At the r2SCAN level, magnesium palladium oxide (MgPd₃O₆) [Cmmm] (at 300 K) shows a 50% quantile of the κL-weighted phonon frequency distribution of 79 cm-1 and a 90% quantile of the κL-weighted phonon frequency distribution of 235 cm-1.
According to r2SCAN+rVV10, ZrGeSe₃S [Cmc2₁] (at 300 K) has a 50% quantile of the κL-weighted phonon frequency distribution of 51 cm-1 and a 90% quantile of the κL-weighted phonon frequency distribution of 106 cm-1.
At the r2SCAN+U level, norbergite-type Fe₃BO₆ (at 300 K) shows a 50% quantile of the κL-weighted phonon frequency distribution of 87 cm-1 and a 90% quantile of the κL-weighted phonon frequency distribution of 190 cm-1.
At the r2SCAN level, Tm(SeO₃)Cl [Pnma] (at 300 K) shows a 50% quantile of the κL-weighted phonon frequency distribution of 45 cm-1 and a 90% quantile of the κL-weighted phonon frequency distribution of 142 cm-1.
At the r2SCAN+rVV10 level, Cd2Sn2SbP3 [C2] (at 600 K) shows a 50% quantile of the κL-weighted phonon frequency distribution of 29 cm-1 and a 90% quantile of the κL-weighted phonon frequency distribution of 84 cm-1.
At the r2SCAN level, calcium yttrium rhodium oxide (Ca₃YRhO₆) [R3̄c] (at 600 K) shows a 50% quantile of the κL-weighted phonon frequency distribution of 80 cm-1 and a 90% quantile of the κL-weighted phonon frequency distribution of 290 cm-1.
At the r2SCAN level, SrGe(BO3)2 [R-3] (at 300 K) shows a 50% quantile of the κL-weighted phonon frequency distribution of 72 cm-1 and a 90% quantile of the κL-weighted phonon frequency distribution of 198 cm-1.
According to r2SCAN, Ba₃AlHO₄ [Pnma] (at 300 K) has a 50% quantile of the κL-weighted phonon frequency distribution of 41 cm-1 and a 90% quantile of the κL-weighted phonon frequency distribution of 132 cm-1.
According to r2SCAN+rVV10, BaSrMgSbP [Cmc2₁] (at 600 K) has a 50% quantile of the κL-weighted phonon frequency distribution of 40 cm-1 and a 90% quantile of the κL-weighted phonon frequency distribution of 127 cm-1.
According to r2SCAN, LaSb5O12 [R-3m] (at 300 K) has a 50% quantile of the κL-weighted phonon frequency distribution of 51 cm-1 and a 90% quantile of the κL-weighted phonon frequency distribution of 200 cm-1.
According to r2SCAN, BaSr₂MgSi₂O₈ [P3̄m1] (at 300 K) has a 50% quantile of the κL-weighted phonon frequency distribution of 97 cm-1 and a 90% quantile of the κL-weighted phonon frequency distribution of 321 cm-1.
According to r2SCAN, Pb₂UTeO₈ [P2₁/c] (at 600 K) has a 50% quantile of the κL-weighted phonon frequency distribution of 42 cm-1 and a 90% quantile of the κL-weighted phonon frequency distribution of 361 cm-1.